Computed values

| formula | space group | theory | E_form [eV/atom] |
|---|---|---|---|
| K2FePuO6 | Fm-3m | r2SCAN+U | -2.23 |